DFT results

Ta3NbC4 (P4/mmm) was studied in PET-MAD-S 1.6 (machine-learned potential), where its incompressibility equals 246 GPa.